DFT results

Formula, Space group, Case, Theory, Remark, Activation energy for diffusion with a frozen-in vacancy concentration [eV]
RhAl, Pm-3m, "Y migration by the vacancy mechanism, on Al's site, paired with a vacancy of Al", PBEsol on r2SCAN geometries, the same calculation in r2SCAN missed its lab check; an upper bound, 1.89
RuTi, Pm-3m, "Ta migration by the vacancy mechanism, starting from Ta on Ru's site and a vacancy of Ru, whose lowest pair has Ta moved to Ti's site", RPBE on r2SCAN geometries, the same calculation in r2SCAN missed its lab check; an upper bound, 3.89